According to r²SCAN, Sc6HfZr [Pm] (1 + 1 superlattice) has an enthalpy of formation of 0.00 eV per atom.